A Si dangling bond (backed by three Si, a centre of the Pb family) with Sb in place of the Si near the interface of structural model 3 of the Si(001)/SiO2 interface (distance from interface 1 into the Si: 0.9 Å) was studied in r2SCAN (remark: one site in one model; not checked against measurements), where its passivation reaction energy (negative if exothermic) exchanging atoms with rhombohedral Sb and Si (Fermi level at mid-gap of Si) equals -0.91 eV.